DFT-PBEsol predicts that BaAuZn$_2$Sn in I4mm has a volume per atom of 23.3 Å3/atom. SG4 predicts that TiMo$_5$Sb$_2$ in P$\bar{4}$m2 has a volume per atom of 16.2 Å3/atom. DFT (r2SCAN) gives MgHgTe2 in P3m1 (at 3 GPa) a volume per atom of 32.4 Å3/atom. mBEEF gives HfAgGa in P$\bar{6}$m2 a volume per atom of 17.4 Å3/atom. DFT-PBEsol gives In$_3$NAs$_2$ in P3m1 a volume per atom of 23.6 Å3/atom. Stillinger-Weber (force field) gives HgZn5Se6 in C222 a volume per atom of 23.6 Å3/atom. rVV10 gives Au$_2$GeTe$_3$ in Cmc2$_1$ (remark: doubtful: the cells may differ in a second way, such as a distortion that only some of them made, so their differences needn't come from the stated change) a volume per atom of 32.1 Å3/atom. DFT (r2SCAN) gives ZrFeRhGa in F$\bar{4}$3m (P = 6 GPa) a volume per atom of 14.1 Å3/atom.